Ca2 Mg1 S3 [P-3m1] by WC -> lowest q = 0 optical phonon frequency ν_opt (minus sign if imaginary) 131.6 cm⁻¹
ZnGeN2 (zinc germanium nitride) [R3m] by PET-OMAD-S (machine-learned potential) -> lowest q = 0 optical phonon frequency ν_opt (minus sign if imaginary) 119.7 cm⁻¹
Bi1 La2 O4 Te2 Y1 [Amm2] by SevenNet-l3i5 (machine-learned potential) -> lowest q = 0 optical phonon frequency ν_opt (minus sign if imaginary) 53.06 cm⁻¹
Co1 Hg1 S2 [P6_3/mmc] by MACE-MPA-0 (machine-learned potential) (remark: doubtful: it relaxed to a cell whose proportions differ from the given one's by over 8%) -> lowest q = 0 optical phonon frequency ν_opt (minus sign if imaginary) 13.02 cm⁻¹
ordered Mg0.5Cd0.5O [Pmmn] by SevenNet-l3i5 (machine-learned potential) -> lowest q = 0 optical phonon frequency ν_opt (minus sign if imaginary) 85.59 cm⁻¹
Ba2 Cu1 P2 [Cmc2_1] by PET-MAD-S 1.6 (machine-learned potential) -> lowest q = 0 optical phonon frequency ν_opt (minus sign if imaginary) 55.92 cm⁻¹
Fe3 Hf1 Ta2 [P4/mmm] by MACE-MPA-0 (machine-learned potential) -> lowest q = 0 optical phonon frequency ν_opt (minus sign if imaginary) 69.88 cm⁻¹
F1 Lu1 O3 Sr2 [P4/nmm] by SevenNet-0+D3(BJ) (machine-learned potential) -> lowest q = 0 optical phonon frequency ν_opt (minus sign if imaginary) -86.87 cm⁻¹
Ga2 Ti5 [C2/m] by PET-OMat-S (machine-learned potential) -> lowest q = 0 optical phonon frequency ν_opt (minus sign if imaginary) 124.7 cm⁻¹
Mn2 Sc1 Zn4 [I4/mmm] by MACE-MPA-0 (machine-learned potential) (remark: not the ground state) -> lowest q = 0 optical phonon frequency ν_opt (minus sign if imaginary) 91.49 cm⁻¹
Ag2CdGeO3Se [Cm] by MACE-MPA-0 (machine-learned potential) -> lowest q = 0 optical phonon frequency ν_opt (minus sign if imaginary) 39.70 cm⁻¹
C7H3F2N [P2_1/m], at 4 GPa by r2SCAN+D3(BJ) -> lowest q = 0 optical phonon frequency ν_opt (minus sign if imaginary) 52.28 cm⁻¹
Cu1 Ni2 Zr2 [C2/c] by PET-OMat-S (machine-learned potential) -> lowest q = 0 optical phonon frequency ν_opt (minus sign if imaginary) 85.27 cm⁻¹
GaAl4N2As3 [I-4m2] by MACE-MPA-0 (machine-learned potential) (remark: doubtful: it relaxed to a cell whose proportions differ from the given one's by over 8%) -> lowest q = 0 optical phonon frequency ν_opt (minus sign if imaginary) 65.95 cm⁻¹
Cu2 Pb1 Te4 Zn1 [Aem2] by MACE-MPA-0 (machine-learned potential) -> lowest q = 0 optical phonon frequency ν_opt (minus sign if imaginary) 25.28 cm⁻¹
Cd4SeSTe2 [Aem2] by Stillinger-Weber (force field) -> lowest q = 0 optical phonon frequency ν_opt (minus sign if imaginary) 61.27 cm⁻¹